Computed values

DFT-r2SCAN run on Mn2TaSi [Fm-3m] finished: mean Bader charge (Mn) = -0.24 e, mean Bader charge (Ta) = 0.91 e, mean Bader charge (Si) = -0.44 e
DFT-r2SCAN run on orthorhombic Ho₂PdGe₆ [Amm2, #38] finished: mean Bader charge (Ho) = 1.59 e, mean Bader charge (Pd) = -0.96 e, mean Bader charge (Ge) = -0.37 e
DFT-r2SCAN run on monoclinic TiV₃Ga₂ [C2/m, #12] finished: mean Bader charge (Ti) = 0.98 e, mean Bader charge (V) = 0.32 e, mean Bader charge (Ga) = -0.97 e
DFT-r2SCAN run on hexagonal Sc₆MgTe₂ [P6̄2m, #189] finished: mean Bader charge (Sc) = 0.94 e, mean Bader charge (Mg) = -1.78 e, mean Bader charge (Te) = -1.92 e
DFT-r2SCAN run on Zr2TiInN [P4/mmm] finished: mean Bader charge (Zr) = 1.26 e, mean Bader charge (Ti) = 1.03 e, mean Bader charge (In) = -1.50 e, mean Bader charge (N) = -2.04 e
r²SCAN+rVV10 run on Ca4LaY3Se8 [R-3m] finished: mean Bader charge (Ca) = 1.43 e, mean Bader charge (La) = 1.56 e, mean Bader charge (Y) = 1.76 e, mean Bader charge (Se) = -1.57 e
DFT-r2SCAN run on monoclinic HfV₂Ni₄As₄ [Pm, #6] finished: mean Bader charge (Hf) = 1.72 e, mean Bader charge (V) = 1.13 e, mean Bader charge (Ni) = -0.18 e, mean Bader charge (As) = -0.81 e
DFT-r2SCAN run on cubic AmHg₂Cd [Fm3̄m, #225] finished: mean Bader charge (Am) = 1.23 e, mean Bader charge (Hg) = -0.66 e, mean Bader charge (Cd) = 0.09 e
DFT-r2SCAN run on cubic Mg₂IrAu [Fm3̄m, #225] finished: mean Bader charge (Mg) = 1.62 e, mean Bader charge (Ir) = -1.83 e, mean Bader charge (Au) = -1.42 e
r²SCAN+rVV10 run on tetragonal Ba₅Al₄Bi₅ [P4nc, #104] finished: mean Bader charge (Ba) = 1.26 e, mean Bader charge (Al) = 0.31 e, mean Bader charge (Bi) = -1.50 e
DFT-r2SCAN run on monoclinic RhInSn₃ [C2/m, #12] finished: mean Bader charge (Rh) = -1.02 e, mean Bader charge (In) = 0.36 e, mean Bader charge (Sn) = 0.22 e
DFT-r2SCAN run on rhombohedral Y₂Ni₁₆Zn [R3m, #160] finished: mean Bader charge (Y) = 1.76 e, mean Bader charge (Ni) = -0.24 e, mean Bader charge (Zn) = 0.30 e